Simulation summary

When HfSnPtS₆ (P3̄1m) is calculated with r2SCAN+rVV10, the harmonic mean of the directional hole effective masses is 1.187 m0 and the energy difference ΔE with respect to the P312 ordered configuration is -40.63 meV atom⁻¹. When Rh3Mg2In (P4/mmm) is calculated with DFT (r2SCAN), the enthalpy of formation is -0.53 eV per atom. We ran DFT-PBEsol on PbCd3S3Se (R3m) (at 4 GPa) and found that its average volume per atom is 26.0 Å3/atom. When CoNi₂Pt₃Al₆ (Pm) is calculated with DFT (r2SCAN), the average distance from the Pt site to its 14 nearest neighbors is 2.765 Å. We ran HSE06+BSE on C₄H₁₂F₄O₂S₂Pb₂ (P1̄) (4.5 GPa) and found that its binding energy of the first direct exciton is 1.065 eV, its spectral position of the lowest-energy bright exciton is 4.223 eV and its RI at 589 nm (incl. excitons) is 1.975. When K₂ScTlF₆ (R3) is calculated with BLYP (remark: doubtful: it includes the strain energy of another functional's geometry), the enthalpy of formation is -3.43 eV per atom. When AlNiO3 (R3c) is calculated with PBEsol+SOC, the calculated band gap is 0.00 eV. We ran MS-B86bl on V2CrMo (P4/mmm) (on the lattice of V2CrMn) and found that its magnetic moment is 0.00 μB/atom. When Y₂PdZnO₆ (R3̄) is calculated with DFT (r2SCAN), the calculated band gap is 1.99 eV. When C4H7I2NO2 (Cc) is calculated with DFT-PBEsol, the enthalpy of formation is -0.40 eV per atom. We ran vdW-DF2 on trigonal elemental selenium (+1.5% uniaxial deformation along [112̄0]) and found that its strain energy per atom is 0.173 meV atom⁻¹ and its uniaxial stress (tension positive) is 0.147 GPa. When C₂₆H₁₀N₄Te₄ (P1̄) is calculated with HSE06+D3(BJ), the calculated band gap is 0.38 eV. When Ba2Zn2GeSn (P-6m2) (-1.5% uniaxial strain along [0001]) is calculated with DFT (r2SCAN), the mean transverse strain ε_trans is 0.363 %. When Ta₃TiRh₄Cu₁₆ (P4̄3m) (6 GPa) is calculated with BEEF-vdW, the average DOS within approximately ±0.4 eV of the Fermi level is 0.457 states/eV per atom. When Ta₄AlGe (I422) is calculated with DFT-PBEsol, the average volume per atom is 16.6 Å3/atom. We ran WC on HfPd₄Ga₃ (R3̄m) and found that its average volume per atom is 15.3 Å3/atom.